Within DFT (r2SCAN), CuAgAu2Ga4O8 [C2/m] is found to have a volume per atom of 11.7 A^3/atom.

the Ag1 Co2 Cu1(100) surface [I4/mmm] (film thickness 8.9 Å) was studied in DFT (LDA), where its largest atomic spin magnetic moment equals 1.820 Bohr magnetons.